DFT results

Al₅P₂As₂Sb (R3m) by rSCAN -> calculated E_g^dir 1.161 eV
LaBa₂SbO₆ (C2/m), on the lattice of Ba2LaBiO6 by HSE06 -> calculated E_g^dir 5.370 eV
MnCuCaGe₂ (I4̄m2) by mBEEF (remark: doubtful: it includes the strain energy of another functional's geometry) -> formation enthalpy -0.43 eV per atom
MgRb₂CsCl₅ (Immm) by TASK -> calculated energy band gap 8.08 eV
diphosphorus triselenide (P3̄m1) by LDA -> B_0 48 GPa
ordered W₀.₅Mo₂.₅Al (P4̄m2) by r2SCAN -> formation enthalpy -0.23 eV per atom
tetragonal molybdenum digermanide by HSE06 -> formation enthalpy -0.18 eV per atom
ScCsFr₂F₆ (I4/m) by PET-MAD-S 1.6 (machine-learned potential) -> formation enthalpy -3.55 eV per atom
AlMn₂Si₂ (P3̄m1) by MACE-MPA-0 (machine-learned potential) (remark: not the ground state) -> lowest ω_opt(Γ) (< 0 if imaginary) 121.1 cm^-1
Ca2SnTe3 (Immm), -2% uniaxial strain along [010] by PBEsol -> mean atomic volume 30.9 Å³/atom
NiRuMo₂ (I4/mmm) by optPBE-vdW -> DOS near E_F (about ±0.2 eV) 0.579 states/eV per atom, mean magnitude of the group velocity on the Fermi surface 5.916 10⁵ m/s
MgNiCuZn (F-43m), at 2.5 GPa by PBEsol -> lowest ω_opt(Γ) (< 0 if imaginary) 146.1 cm^-1
BaCdGaGe2 (I-4m2) by AM05 -> DOS near E_F (about ±0.2 eV) 0.358 states/eV per atom
WTa₃N₄ (P6̄m2) by r2SCAN -> density 15.29 g/cm^3, avg. NN distance r_NN 2.209 Å, lattice parameter a 2.926 Å, length of lattice vector c 11.46 Å, W-site bond length averaged over the 6 nearest neighbours 2.190 Å
Al₄CaSrO₈ (Pm) by PBE0 -> mean atomic volume 10.7 Å³/atom
ZnWTa₂ (P4/mmm) by r2SCAN+SOC -> DOS near E_F (about ±0.4 eV) 0.449 states/eV per atom